First-principles data

Compound & Case & Theory & Result \\
\hline
gaseous [BH2Br]2 & - & PBE0-D3(BJ) & shortest B-H distance (centre to ligand) 1.186 Å; longest B-H distance (centre to ligand) 1.321 Å; B-Br distance (centre to ligand) 1.922 Å; intrinsic atomic orbital charge on the central B -0.19 e; Bader charge on the central B 1.77 e; distance between the two central atoms 1.756 Å \\
gaseous BH2(AsH3)⁻ & singlet, rearranged, anion of: (arsine)dihydridoboron & ωB97X-D3(BJ) & shortest B-H distance 1.228 Å; B-As distance 2.105 Å \\